{"compound": "LaHgAsO", "space_group": "P4/nmm", "method": "rMGGAC", "direction-averaged hole mass mh (harmonic mean) [m_0]": 0.375}
{"compound": "monoclinic W₂STe₂Se", "space_group": "Cm, No. 8", "method": "optB88-vdW", "remark": "doubtful", "direction-averaged hole mass mh (harmonic mean) [m_0]": 1.054}
{"compound": "Cd3Zn3S2Se4", "space_group": "P3m1", "method": "MS-B86bl", "direction-averaged hole mass mh (harmonic mean) [m_0]": 0.354}
{"compound": "tetragonal Ag₃H₂F", "space_group": "I4/mmm, No. 139", "method": "MVS", "remark": "doubtful", "direction-averaged hole mass mh (harmonic mean) [m_0]": 0.488}
{"compound": "monoclinic Ag₂CdThTe₄", "space_group": "P2/m, No. 10", "method": "r2SCAN+SOC", "direction-averaged hole mass mh (harmonic mean) [m_0]": 0.382}
{"compound": "RbLiAg2Te2", "space_group": "P-3m1", "method": "DFT-PBEsol", "direction-averaged hole mass mh (harmonic mean) [m_0]": 0.189}
{"compound": "monoclinic InAlPSb", "space_group": "Pm, No. 6", "method": "revTPSS", "remark": "doubtful: the gap is so narrow that the bands may be inverted", "direction-averaged hole mass mh (harmonic mean) [m_0]": 0.368}
{"compound": "Cs2TeF4Cl2", "space_group": "I4/mmm", "method": "r2SCAN+D4", "direction-averaged hole mass mh (harmonic mean) [m_0]": 2.641}
{"compound": "orthorhombic K₂AuAs", "space_group": "Cmcm, No. 63", "method": "HLE17", "remark": "doubtful", "direction-averaged hole mass mh (harmonic mean) [m_0]": 2.059}
{"compound": "Sr5Bi2O2", "space_group": "P4/mmm", "method": "DFT-PBEsol", "direction-averaged hole mass mh (harmonic mean) [m_0]": 0.166, "G_Hill [GPa]": 25.98, "VRH-averaged elastic modulus E [GPa]": 65.56, "C11 [GPa]": 72.63, "C12 [GPa]": 48.03, "C13 [GPa]": 21.59}
{"compound": "Ca2ZrPbO6", "space_group": "R3", "method": "WC", "remark": "doubtful", "direction-averaged hole mass mh (harmonic mean) [m_0]": 2.346}
{"compound": "trigonal CsLaSe₂", "space_group": "P3̄m1, No. 164", "method": "SCAN", "direction-averaged hole mass mh (harmonic mean) [m_0]": 0.705}